First-principles data

[PET-OMat-S (machine-learned potential)] hexagonal close-packed nickel, uniaxial strain ∥ [0001]: +3%: energy relative to the unstrained cell = 8.658 meV/atom, uniaxial stress, positive in tension = 8.479 GPa
[PBEsol] In4SiC4 (space group P63mc): shear modulus (Hill average) = 60.62 GPa, Young's modulus (Hill average) = 154.5 GPa, elastic constant C11 = 215.0 GPa, elastic constant C12 = 100.2 GPa, elastic constant C13 = 56.01 GPa, elastic constant C33 = 185.8 GPa
[r²SCAN] Ti2PSb (space group P63/mmc), +2% uniaxial strain along [11-20]: lattice constant c = 12.47 Å, density = 5.668 g/cm³, mean distance to the nearest neighbour = 2.541 Å, shortest distance from Sb to its first shell of neighbours = 2.813 Å, longest distance from Sb to its first shell of neighbours = 2.826 Å, mean transverse strain = -0.537 %
[PBEsol] La2Cd2Ge (space group Cmcm), +1.5% [100] uniaxial strain, lateral dimensions fixed: density of states within about 0.2 eV of the Fermi level = 0.924 states/eV per atom, energy relative to the unstrained cell = 1.637 meV/atom, uniaxial stress, positive in tension = 1.361 GPa
[r²SCAN] CdMg4S3Te2 (space group Imm2): bulk modulus = 50 GPa
[PBEsol] ZnGa2SnO6 (space group R3), +3% uniaxial strain along [11-20], other dimensions held: mean electron mass = 0.18 electron masses
[HSE06] Sn3GeSi2 (space group C2221): energy relative to the I-4m2 order = -0.636 meV/atom
[Hartree-Fock] ThTlAuSe3 (space group Cmcm): calculated smallest direct gap = 7.609 eV
[LDA] GeSi5 (space group P-3m1): volume = 19.9 Å³ per atom
[r²SCAN] Y3NiIn5 (space group P-62m): density of states within about 0.2 eV of the Fermi level = 0.317 states/eV per atom, shear modulus (Hill average) = 48.62 GPa, Young's modulus (Hill average) = 119.7 GPa, elastic constant C11 = 129.6 GPa, elastic constant C12 = 46.01 GPa, elastic constant C13 = 49.21 GPa
[SevenNet-l3i5 (machine-learned potential)] ScNi4Cu (space group F-43m): longitudinal speed of sound in a polycrystal = 6.279 km/s, transverse speed of sound in a polycrystal = 3.168 km/s, elastic Debye temperature = 454.8 K
[DD-RSH-CAM] cadmium hafnate (space group R-3): calculated smallest direct gap = 5.891 eV
[PBEsol] V3PdN (space group Pm-3m): volume = 11.8 Å³ per atom
[rev-vdW-DF2] ZnAl2GeO6 (space group P-3m1): bulk modulus = 85 GPa
[r²SCAN] Na4Y2ScInS8 (space group C2/m): density = 3.300 g/cm³, mean distance to the nearest neighbour = 2.714 Å, lattice constant a = 13.43 Å, lattice constant b = 7.777 Å, lattice constant c = 7.977 Å, β of the conventional cell = 124.0 °
[rev-vdW-DF2] NbWAl6 (space group C2/m): density of states within about 0.2 eV of the Fermi level = 0.429 states/eV per atom
[PBEsol] MnCoFe2Ni2 (space group P2/m) (remark: without LO-TO splitting): top optical phonon = 309 cm⁻¹
[r²SCAN] CaNiO2 (space group Pmmn), at 2 gigapascals: density = 4.907 g/cm³, mean distance to the nearest neighbour = 2.132 Å, mean distance from the Ni site to its 2 nearest neighbours = 2.059 Å
[HSE12s] Mo4HfSiN2 (space group P-6m2): density of states within about 0.2 eV of the Fermi level = 0.603 states/eV per atom
[LDA] Hf2B3 (space group Cmcm): calculated band gap = 0.00 eV
[LAK] Sc2AuAl4Ge2 (space group I4/mmm): density of states within about 0.2 eV of the Fermi level = 0.345 states/eV per atom
[HSE06+D3(BJ)] BiSF (space group P3m1): calculated smallest direct gap = 2.214 eV
[HSE06] Al2Ti2O7 (space group C2/c): calculated band gap = 5.26 eV
[HSE06] In3P2Sb (space group I4/mmm): volume = 23.2 Å³ per atom